{"formula": "W-Pt-Cu compound WPt4Cu", "sg": "C2/m", "xc": "DFT-r2SCAN", "atomic volume [A^3/atom]": 14.8}
{"formula": "Zr-In compound Zr7In", "sg": "Fm-3m", "xc": "DFT-r2SCAN", "atomic volume [A^3/atom]": 23.0}